Calculated properties

formula, system, theory, remark, solution energy at the easiest hop's saddle (against bulk Rh) [eV]
single interstitial Rh atom in a-Ni60Nb40, "relaxed from the largest voids, site-averaged", r2SCAN, not checked against measurements; a learned potential made the glass; other atoms move most in some hops, 1.00